{"formula": "Ti2PdN", "sg": "P63/mmc", "xc": "DFT-LDA", "remark": "doubtful: it includes the strain energy of another functional's geometry", "formation energy [eV/atom]": -1.4}
{"formula": "Ga2SbB2P5", "sg": "Cm", "xc": "HSE06 hybrid DFT", "formation energy [eV/atom]": -0.1}
{"formula": "monoclinic ZrTa2Nb2", "sg": "C2/m, #12", "xc": "DFT (PBEsol)", "formation energy [eV/atom]": 0.1}
{"formula": "orthorhombic AgRhSnS4", "sg": "Imma, #74", "xc": "r2SCAN meta-GGA", "formation energy [eV/atom]": -0.6}
{"formula": "tetragonal Sr2HFCl2", "sg": "P-4m2, #115", "xc": "RPA@r2SCAN", "formation energy [eV/atom]": -2.7}
{"formula": "Pt2Cu2AsPS4", "sg": "Cm", "xc": "DFT (PBEsol)", "formation energy [eV/atom]": -0.5}
{"formula": "orthorhombic Y2OS2", "sg": "Cmc21, #36", "xc": "r2SCAN meta-GGA", "remark": "doubtful: it includes the strain energy of another functional's geometry", "formation energy [eV/atom]": -2.9}
{"formula": "Mg3GaN", "sg": "Pm-3m", "xc": "LAK", "formation energy [eV/atom]": -0.4}